compound & space group & functional & volume per atom [Å^3/atom] \\
\hline
Ho3Pt2Si3 & Cmcm & GGA-PBE & 19.4 \\